Computed values

Q: What does PBE0-D3(BJ)/SMD//B3LYP-D4 with no outer waters give for the substitution of C₂H₄NO₂⁻ for H₂O in aqueous [Ti(H₂O)₆]³⁺ to form [Ti(C₂H₅NO₂)(OH)(H₂O)₄]²⁺ (ligand, in any protonation state: glycinate) (remark: the same calculation in ωB97M-V/SMD missed its lab check; the method's mean absolute error on like measurements is 10.0 log units)?
A: The log10 of the binding constant at 25 °C is 23.2.

Task: estimate the r2SCAN+rVV10 result for the etch step (*Si)2SiI2 + I(g) → (*Si)SiI3 + *Si• (I• breaking the Si-Si back bond; once the site has reacted with 1 HI) on H-terminated Si(111) with one H per top-layer Si atom (1.15 nm² surface cell) (remark: the path was followed in a higher electronic state; without the halogen atom's spin-orbit coupling).
Answer: zero-point correction to the reaction energy (from the separated reactants to the product) 0.00 eV

Task: estimate the r2SCAN+rVV10 result for HCOOH adsorbate on the Ti-terminated face of bare TiN(111) (not dissociated, surface concentration 1.08E14 cm-2) (remark: the slab's magnetism is unchecked; the slab's magnetism is probably much exaggerated; at best metastable, as a reacted form is lower in r2SCAN+rVV10).
Answer: deformation energy of the surface 0.10 eV, deformation energy of the adsorbate 3.69 eV, interaction energy of the deformed adsorbate and surface -6.87 eV, nonlocal dispersion term of the adsorption energy -0.30 eV, zero-point energy change on adsorption -0.01 eV and highest harmonic wavenumber of the adsorbate 3617 cm-1

Q: What does r2SCAN+rVV10 give for the reaction Si-N-H* + AlMe3 → Si-N-AlMe2* + CH4 (next cycle's ligand exchange; following N-H* + SiCl4 → N-SiCl3* + HCl and then N-SiCl3* + NH3 → N-SiCl2(NH2)* + HCl and then N-SiCl2(NH2)* + NH3 → N-SiCl(NH2)2* + HCl and then N-SiCl(NH2)2* + NH3 → N-Si(NH2)3* + HCl; the grafted Si is bonded to one NH of the surface) on NH₂/NH-terminated β-Si₃N₄(0001) (6.0 and 6.0 nm⁻², respectively) (1.50 nm² supercell) (remark: not checked against measurements)?
A: The adsorption energy before reaction (negative if bound) is -1.61 eV, the reaction energy (from the separated reactants to the separated products) is -2.05 eV, the reaction energy (from the separated reactants to the separated products, at the best site found) is -2.34 eV, the reaction energy (from the separated reactants to the adsorbed products, before desorption) is -2.17 eV and the desorption energy of the gaseous product is 0.12 eV.

Task: estimate the rev-vdW-DF2 result for H₂ adsorbed on an IrSi(011) slab (axes b < a < c), Si-terminated and precovered with 12.7 F per nm² (surface cell area 1.57 nm²) (remark: this method missed its lab check on clean surfaces; the surface itself rearranges; the layer rearranges into a lower form than its reference; an adsorbed state may be short-lived; the layer has a lower arrangement that the search missed; the search may have missed a lower arrangement of the layer; may include a further rebuilding of the surface; the layer is metastable).
Answer: adsorption energy (negative if bound) -0.05 eV and change in adsorption energy from the clean surface (positive if weaker) 0.01 eV

Q: What does HSE06 give for a C vacancy near the SiO₂/4H-SiC(1-100) interface (on the 4H-SiC side, 2.1 Å from interface 2, site with 4 Si nearest neighbors) (remark: one site in one model; the defect moves or rebonds away from this site)?
A: The net spin moment (charge state +1) is 1 μB, the shortest distance across the vacancy, Si-Si (charge state +1) is 3.09 Å and the largest Hirshfeld spin of one atom, on Si (charge state +1) is 0.45 μB.

Q: What does RPBE//rev-vdW-DF2 give for CHNC adsorbed on Pt(111) (remark: the same calculation in rev-vdW-DF2 missed its lab check)?
A: The formation energy (against CH4(g), NH3(g) and H2(g)) is 4.58 eV.

Task: estimate the PBEsol result for the band of the O-H stretch of OH bonded to Si (2 modes per cell) at the reacting site after the step O-H* + O-Ru(C5H5)* → (O)2Ru* + CpH (earlier: RuCp2 binds at O-H and loses Cp as CpH) on amorphous SiO2 with 4.1 OH per nm² (1.5 nm² cell) (remark: such values missed their lab check in r2SCAN+rVV10; one small patch, and a learned potential made the glass; the product may have lower forms).
Answer: harmonic wavenumber (intensity-weighted mean) 3742 cm-1

Task: estimate the r2SCAN result for an O atom (bonded to 4 Zn; 3.88 Å from the defect) at interstitial H (charge -1; as a hydroxyl; nearest metals Zn at 2.4 Å, Zn at 2.6 Å, Zn at 2.7 Å, Zn at 2.9 Å and Zn at 3.0 Å) in amorphous In-Zn oxide (In:Zn = 1:5) (remark: not checked against measurements; a learned potential made the glass; it may ionize in a larger cell; metals trap two of the electrons, and in HSE06 such forms are almost never as stable as charge +1; without the cell's charged background, about 0.2 eV higher per unit of positive charge; with the core hole its sign may differ).
Answer: initial-state O 1s binding-energy shift (relative to its element's mean in the defect-free film) -0.45 eV and initial-state O 1s binding-energy shift (relative to the same atom without the defect) -0.03 eV

Task: estimate the PBEsol on HSE06 geometries result for the F_O–Nb_Zr center in monoclinic zirconia (P2₁/c) (charge +1, spin 1/2, on the O site with 3 Zr at a mean 2.09 Å, about C1 symmetry, nucleus: O with 1 Nb at 1.99 Å and 2 Zr at 2.11 to 2.18 Å, 1.99 Å from the atom with the most spin).
Answer: isotropic ¹⁷O hyperfine coupling a 3.71 MHz, axial ¹⁷O hyperfine coupling b (A∥ = a + 2b) -1.75 MHz, quadrupole coupling eQVzz/h of ¹⁷O -1.30 MHz and net spin on the atom (in its Voronoi cell) 0.021 electrons

Q: What does HSE06-D3(BJ) on r2SCAN+rVV10 geometries give for a HfSSe (Se-Hf-S from the bottom) on HfSe₂ bilayer midway between AbC AcB and AbC BaC stacking (stacking listed bottom to top, anions in uppercase, layers strained to a common in-plane lattice constant) (remark: not checked against measurements)?
A: The electrostatic potential step (vacuum above minus below) is 62.6 mV.

Task: estimate the r2SCAN result for Ni_Si in Si₂CN₄ (silicon carbodiimide nitride) (Aea2).
Answer: distance from the Ni atom to its nearest neighbour, N (charge -1) 1.84 Å, displacement of the Ni atom from the lattice site (charge -1) 0.16 Å, distance from the Ni atom to its nearest neighbour, N (charge -2) 1.91 Å and displacement of the Ni atom from the lattice site (charge -2) 0.28 Å

Q: What does RPBE//r2SCAN+rVV10 give for the reaction Ti(Me2amd)* + 3 F* → Ti vacancy + TiF3(Me2amd)(g) (Me2amd = N,N'-dimethylacetamidinate) at a top Ti atom (originally bonded to 4 O and 2 F) on fluorinated anatase TiO₂(101) at 10.3 F/nm² (1.16 nm² surface cell) (remark: not checked against measurements)?
A: The desorption energy of the etch product is 0.68 eV.

Q: What does PBE0-D3(BJ)//ωB97X-D3(BJ) give for the complex of Co(SiCl₃)(CO)₃ with SiCl₃CH₂CHCH₂ resulting from gas-phase silyl group transfer between Co(CH₂CHCH₂)(CO)₃ and Si₂Cl₆ (total electron spin 0) (remark: not checked against measurements)?
A: The enthalpy at 298 K relative to the separated reactants is -103.2 kJ/mol.

Task: estimate the r2SCAN result for Coᵢ in HfZrO₄ (HZO) (Cmmm).
Answer: Bader charge of the Co atom (defect charge +4) 1.61 e, Bader charge of the Co atom (defect charge +3) 1.40 e, Bader charge of the Co atom (defect charge +1) 0.84 e and Bader charge of the Co atom (defect charge -1) 0.07 e

Task: estimate the one-shot HSE06 on r2SCAN+rVV10 orbitals and geometries result for a free-standing (010) film of 6 cation layers cut from polar orthorhombic (Pca21) ZrO2 (polar axis c, 2×1 cell, bare, doped with 1 Si for Zr per 54 Å² cell, dopants in the outermost cation layer) (remark: not checked against measurements; the k-mesh can miss a band edge).
Answer: ionisation energy (face near the dopants) 8.64 eV, ionisation energy (far face) 8.76 eV, electron affinity (face near the dopants) 3.36 eV, electron affinity (far face) 3.48 eV and calculated band gap (counting any surface states) 5.27 eV

Task: estimate the HSE06 on r2SCAN geometries result for an O atom (of a hydroxyl; neighbours Ga at 1.91 Å (which has 4 O), Zn at 2.02 Å (4 O); H at 0.984 Å; 0.98 Å from the defect) at interstitial H (charge +1; as a hydroxyl; nearest metals Ga at 2.5 Å, Zn at 2.5 Å, Zn at 2.8 Å, Ga at 3.0 Å and Zn at 3.3 Å) in a-Ga-Zn-O (cation ratio Ga:Zn = 1:2) (remark: such values missed their lab check; a learned potential made the glass; includes a lasting rearrangement of the glass).
Answer: quadrupole coupling C_Q of ¹⁷O 7.44 MHz and field-gradient asymmetry η 0.49

Task: estimate the rev-vdW-DF2 result for an adatom of Ni on free-standing monolayer 2H-WTe2 (remark: the same atoms are lower as another defect; not checked against measurements).
Answer: formation energy when neutral (from fcc Ni) 1.90 eV

Task: estimate the HSE06 on r2SCAN geometries result for an O atom (bonded to 3 In; to 4 In without the defect; 2.97 Å from the defect) at interstitial H (charge -1; as a hydroxyl; nearest metals In at 2.7 Å, In at 2.7 Å, In at 2.9 Å, In at 3.3 Å and In at 3.3 Å) in amorphous In-Zn oxide (In:Zn = 5:1) (remark: such values missed their lab check; a learned potential made the glass; metals trap two of the electrons, and in HSE06 such forms are almost never as stable as charge +1; includes a lasting rearrangement of the glass).
Answer: quadrupole coupling C_Q of ¹⁷O 2.44 MHz

Q: What does RPBE//r2SCAN+rVV10 give for the removal of one surface atom as H2O(g) on TiO₂-terminated tetragonal SrTiO₃(001), initially clean, with 5.0 HBr nm⁻² adsorbed (1.21 nm² surface cell) (remark: not checked against measurements; a rebuilt layer, which a real surface needn't reach; an upper bound)?
A: The removal energy (at the easiest site found, with any ligands taken from the surface) is 0.63 eV.

Q: What does LAK on r2SCAN geometries give for a Ga atom (bonded to 4 O; 3.91 Å from the defect) at an O vacancy (charge 0; the missing O was bonded to 1 In and 2 Ga; nearest metals Ga at 1.4 Å, In at 1.9 Å, Ga at 2.2 Å, In at 3.6 Å and Ga at 3.7 Å) in amorphous In-Ga oxide (In:Ga = 1:1) (remark: such values missed their lab check; a learned potential made the glass)?
A: The quadrupole coupling C_Q of ⁷¹Ga is -10.3 MHz.

Q: What does ωB97M-V//ωB97X-D3(BJ) give for the gas-phase dissociation Zn(allyl)2⁻ → Zn(allyl)⁻ + allyl (remark: not checked against measurements)?
A: The dissociation energy at 0 K is 1.19 eV.

Task: estimate the HSE06-D3(BJ)//r2SCAN+rVV10 result for the etch step *GeF + HF(g) → *GeF-F + H (on 1 O) (HF splitting its H-F bond) on fluorinated rutile GeO₂(110) slab with a terminal F density of 5.6 nm⁻² and a bridging F density of 5.6 nm⁻² (1.07 nm² surface cell) (remark: not checked against measurements; sensitive to the slab's thickness).
Answer: adsorption energy before reaction (negative if bound) -0.28 eV

Task: estimate the r2SCAN+rVV10 result for the etch step HCl(g) → Cl (on 1 Y) + H (on 1 O) (HCl splitting its H-Cl bond, starting over Y and O) on fluorine-terminated bixbyite-type Y₂O₃(111) with a F surface density of 9.3 nm⁻² (1.94 nm² surface cell) (remark: the surface has many forms, and lower ones may exist).
Answer: zero-point correction to the reaction energy (from the separated reactants to the product) 0.14 eV

Q: What does harmonic transition-state theory on optB88-vdW//rev-vdW-DF2 give for HCHO* → HCO* + H* on Ru(0001) with 3.1 Me-amd per nm² (1.59 nm² cell, Me-amd: N,N'-dimethylacetamidinate) (remark: the same calculation in rev-vdW-DF2 missed its lab check on clean surfaces' barriers)?
A: The log10 of the forward rate constant in s⁻¹ (200 °C) is 12.8, the log10 of the forward rate constant in s⁻¹ (300 °C) is 12.9 and the log10 of the forward rate constant in s⁻¹ (400 °C) is 12.9.

Q: What does r2SCAN ΔSCF on r2SCAN+rVV10 geometries give for a Si atom (in C4H11O3Si; bonded to 3 O, and to O of the surface) of the adsorbed product of the step O-Si(OEt)3* + H2O → O-Si(OH)(OEt)2* + EtOH (earlier: Si(OEt)4 binds at O-H and loses OEt as EtOH) on amorphous InGaZnO₄ with a surface OH density of 6.9 nm⁻² (coverage = 0.86/nm2) (remark: its lab check passed, but had no case like this; one small patch, and a learned potential made the glass; the surface is metastable, as it has a lower form; the product may have lower forms)?
A: The core-level Si 2p3/2 binding energy (from the vacuum level of the adsorbate-free surface, calibrated to one measured line) is 106.44 eV.

Task: estimate the HSE06 ΔSCF on r2SCAN+rVV10 geometries result for a C atom (in CHO2; bonded to H and 2 O) of the adsorbed product of the step OH* + HCOOH → O2CH* + H2O on hydroxyl-covered β-Ga₂O₃(010) slab with 5.8 terminal and 5.8 bridging OH per nm² of surface (coverage = 0.73/nm2) (remark: not checked against measurements; the product may have lower forms; less sure, as electrons probably drifted into a level that the hole pulls down).
Answer: core-level C 1s binding-energy shift (relative to C bonded to H and 2 O in gaseous HCOOH) -1.73 eV

Q: What does DD-PBE0 on HSE06 geometries give for Re_Al in w-aluminum nitride (charge -1, spin 5/2, about C3v symmetry, nucleus: Al with 4 N at 1.89 Å, 5.14 Å from the atom with the most spin)?
A: The quadrupole coupling eQVzz/h of ²⁷Al is 0.70 MHz and the net spin on the atom (in its Voronoi cell) is 0.004 electrons.

Q: What does r2SCAN give for the Al_Ge–As_Ge center in diamond-cubic germanium (Fd-3m) (at the measured lattice, charge 0, C3v symmetry, atom: the defect's Al, with 3 Ge and 1 As as neighbours)?
A: The single-atom (Einstein) wavenumber (stiffest axis, with all other atoms held) is 341 cm-1, the single-atom (Einstein) wavenumber (middle axis, with all other atoms held) is 340 cm-1 and the single-atom (Einstein) wavenumber (softest axis, with all other atoms held) is 309 cm-1.

Q: What does LDA on r2SCAN+rVV10 geometries give for a polar o-phase (Pca21) Hf₀.₅Zr₀.₅O₂ (100) film with 6 layers of metal ions and vacuum on both sides (P along c, Hf and Zr in alternate planes, 1×2 periodicity, bare slab, doping 1 Ba_Hf and 1 V_O per 51 Å², dopant sites in the first cation layer at the face with the lower vacuum level before doping) (remark: the same calculation in r2SCAN+rVV10 missed its lab check)?
A: The segregation energy from the film's middle (negative if favorable) is -2.781 eV per Ba.

Q: What does PBEsol give for the polar Pca2₁ phase of Hf₀.₅Zr₀.₅O₂ with 3.12 cat.% La and 3.12 cat.% P (at zero stress, single quasirandom Hf₁₅Zr₁₅LaPO₆₄ supercell without domain walls, tensor axes: 1 long axis, 3 along P (P = 0 in fluorite)) (remark: not checked against measurements)?
A: The elastic constant C11 is 326 GPa, the elastic constant C22 is 345 GPa, the elastic constant C33 is 344 GPa, the elastic constant C23 is 131 GPa, the elastic constant C13 is 113 GPa and the elastic constant C12 is 131 GPa.

Q: What does r2SCAN give for a Ga atom (bonded to 4 O; 2.95 Å from the defect) at an O vacancy (charge +2; the missing O was bonded to 2 In, 1 Ga and 1 Zn; nearest metals Zn at 2.2 Å, In at 2.3 Å, In at 2.3 Å, Ga at 2.9 Å and Ga at 3.2 Å) in non-crystalline In–Ga–Zn oxide with [In]:[Ga]:[Zn] = 1:3:2 (remark: such values missed their lab check; a learned potential made the glass)?
A: The quadrupole coupling C_Q of ⁷¹Ga is 43.1 MHz and the field-gradient asymmetry η is 0.54.